Calculated properties

[PET-OMat-S (machine-learned potential)] tetragonal BiNbZr (I4/mmm): elastic constant C44 = 2.59 GPa, VRH Poisson's ratio = 0.428
[r2SCAN] monoclinic Cu2Y2Zn2As3P (Cm), +2% biaxial strain in the (001) plane, other dimensions held: elastic strain energy = 9.193 meV atom⁻¹, average in-plane normal stress (+ tensile, − compressive) = 3.707 GPa
[HSE06] hexagonal BaHSI (P63mc) (remark: without LO-TO splitting): highest Γ-point phonon frequency = 2718 cm-1
[PET-MAD-S 1.6 (machine-learned potential)] rhombohedral WBaF6 (R-3m): formation enthalpy = -3.16 eV/atom